First-principles data

When tetragonal Ta3RuCd2 [P4/mmm, #123] is calculated with r²SCAN-L, the formation enthalpy is 0.1 eV per atom.
When tetragonal CuSc3As2Te2 [P-4m2, #115] is calculated with r2SCAN meta-GGA, the harmonic mean of the directional hole effective masses is 0.898 mₑ.
When monoclinic SbInSe3 [P21/m, #11] is calculated with r²SCAN-L, the effective mass of electrons is 0.21 mₑ.
We ran HSE06 hybrid DFT on Li2LaAgI6 [P-3m1] and found that its computed direct band gap is 4.003 eV, its C11 is 17.75 GPa, its C12 is 13.12 GPa, its C13 is 5.65 GPa, its C33 is 14.43 GPa and its C44 is -0.33 GPa.
When HfZrTi2S8 [P3m1] is calculated with MACE-MPA-0+D3(BJ) (machine-learned potential), the arithmetic mean of the Voigt and Reuss shear moduli is 25.44 GPa, the Hill Young's modulus EH is 63.42 GPa, the C11 is 152.1 GPa, the C12 is 32.47 GPa, the C13 is 13.10 GPa and the C33 is 38.32 GPa.
When trigonal Ti2SnS6 [P-3m1, #164] is calculated with DFT (PBEsol) (remark: doubtful: the gap is so narrow that the bands may be inverted), the harmonic mean of the directional hole effective masses is 0.201 mₑ.
We ran SG4 on Cs2SeF2Cl4 [I4/mmm] and found that its mean electronic dielectric constant ε∞ is 2.959, its directionally averaged long-wavelength refractive index is 1.720 and its optical birefringence (extraordinary minus ordinary) is -0.203.
We ran r²SCAN+SOC on orthorhombic Ba4Pd2CuAuP4 [Imm2, #44] and found that its formation enthalpy is -1.0 eV per atom.